Simulation summary

## AgZnVO<sub>4</sub> (space group No. 82)
WC results
remark: doubtful
hole eff. mass (directional harmonic avg.): 5.475 m_e

## YGe<sub>2</sub>TaO<sub>8</sub> (space group No. 119)
r²SCAN results
hole eff. mass (directional harmonic avg.): 2.681 m_e